Simulation summary

According to r2SCAN+rVV10 with HSE06 band edges, sulfur-site nitrogen in NdKS₂ (space group R3̄m, No. 166) (remark: further charges may be stable) has a ZPL position for electron capture by a center of charge 0 of 2.19 eV, a lattice reorganization energy λ (e⁻ capture, initial q = 0) of 0.58 eV, a mean phonon energy ħω for electron capture at q = 0 of 27 meV, a HR factor S, lower limit (e⁻ capture, charge state 0) of 21.1, a classical ΔE_b for nonradiative electron capture at charge 0 of 1.12 eV and an emission peak energy for radiative electron capture in charge state 0 of 1.61 eV.
At the DD-RSH-CAM level, the oxygen vacancy in SrSn₂Cl₆·5H₂O (space group C2/c, No. 15) (remark: further charges may be stable) shows an ε(2+/0) − E_v of 2.06 eV and an E_c − ε(2+/0) of 4.09 eV.
At the r2SCAN with HSE06 band edges level, interstitial H in MgHgO2 (space group R-3m) (in equilibrium with the phases into which the crystal would decompose) (remark: further charges may be stable) shows a midgap formation energy of 0.89 eV.
According to r2SCAN with HSE06 band edges, oxygen-site nitrogen in calcite-type indium borate has a PL FWHM (300 K, hole capture, initial charge -1) of 0.73 eV.
According to DFT (r2SCAN), sulfur-site carbon paired with sulfur-site selenium in 2H-molybdenum disulfide (space group P6₃/mmc, No. 194) has an association energy (energy cost of separating the pair) for (C_S–Se_S)⁰ formed from C_S⁰ + Se_S⁰ of 0.11 eV.
According to r2SCAN+U, the (010) facet of Mn(SeO₃)₂ (manganese(IV) selenite) (space group P2₁/c, No. 14) (O-terminated, with O, Se, O and Mn beneath, from the bulk band edges) has a conduction band minimum below the vacuum level of 7.34 eV.
According to r2SCAN with HSE06 band edges, the silver self-interstitial in delafossite RhAgO₂ (space group R3̄m, No. 166) (at the chemical potential limit most favorable to the defect) has a midgap formation energy of 2.94 eV.
According to r2SCAN+rVV10, the (110) facet of cubic indium phosphide (space group F4̄3m, No. 216) (InP-terminated, with InP beneath) has an In surface-atom displacement along the outward normal, referenced to the slab center of -0.44 Å and a P surface-atom displacement along the outward normal, referenced to the slab center of 0.23 Å.
At the r2SCAN with HSE06 band edges level, strontium-site lanthanum in SrZn₂As₂O₈ (space group P2₁/c, No. 14) (at the chemical potential limit most favorable to the defect) shows a midgap formation energy of 0.03 eV.
At the DFT (r2SCAN) level, the neutral indium vacancy in Heusler InAu₂Tb (in the indium-rich limit) shows a formation energy before geometry optimization of 1.87 eV.
At the r2SCAN with HSE06 band edges level, oxygen-site nitrogen in ZnYAsO (space group P4/nmm, No. 129) shows an ε(0/-) − E_v of 0.01 eV and an E_c − ε(0/-) of 1.79 eV.
At the DFT (r2SCAN) level, the (101) facet of V₂CuBaO₇ (space group Pnma, No. 62) (terminated by 2 O, with Cu, V, 2 O and 2 O beneath) shows a γ_surf of 0.63 J/m².
At the DFT (r2SCAN) level, the (112) facet of Rh₂NdB₂C (space group I4/mmm, No. 139) (B-terminated, with NdRh₂C beneath) shows a mean of the two principal surface stresses (tension positive) of 1.4 N/m.
According to r2SCAN with HSE06 band edges, lithium-site magnesium in Nb₂Li₈O₉ (space group P1̄, No. 2) (2i Wyckoff site with reduced coordinates (0.29, 0.63, 0.05)) (remark: further charges may be stable) has an ε(+/0) − E_v of 4.12 eV and an E_c − ε(+/0) of 0.82 eV.
At the hybrid DFT (HSE06) level, lanthanum-site zirconium paired with the lanthanum vacancy in A-lanthanum oxide shows a metastable ε(-/2-) − E_v of 1.05 eV and a metastable E_c − ε(-/2-) of 4.26 eV.
At the r2SCAN with HSE06 band edges level, yttrium-site zirconium in YBiP₂O₈ (space group I4̄m2, No. 119) shows an ε(+/0) − E_v of 4.47 eV and an E_c − ε(+/0) of 1.77 eV.